We ran r²SCAN+rVV10 on a (001)-oriented SrMoO3/P4mm-KNbO3/SrMoO3 heterostructure with MoO2-terminated electrodes under short-circuit boundary conditions (17 cation planes thick, ending in KO, cubic perovskite SrMoO3 strained to fit the film, abrupt single-domain model, at the interface that the polarization points away from) (remark: not checked against measurements) and found that its areal density of contacts between potassium in the film and molybdenum in the electrode is 25.4 per nm², its minimum K(film)–Mo(electrode) interatomic distance d_min is 3.43 Å, its mean contact distance between the film's potassium and the electrode's molybdenum atoms is 3.43 Å, its areal density of contacts between potassium in the film and strontium in the electrode is 6.3 per nm², its minimum K(film)–Sr(electrode) interatomic distance d_min is 3.90 Å and its mean contact distance between the film's potassium and the electrode's strontium atoms is 3.90 Å.